DFT results

OsNiF6 [#148]
functional: r2SCAN+U
n(Ni 3d) per atom summed over filled states: 8.1
centre of gravity of the occupied Ni 3d states with respect to the top of the valence band: -4.19 eV
n(Os 5d) per atom summed over filled states: 5.4
centre of gravity of the occupied Os 5d states with respect to the top of the valence band: -3.94 eV
n(F 2p) per atom summed over filled states: 5.6
centre of gravity of the occupied F 2p states with respect to the top of the valence band: -5.93 eV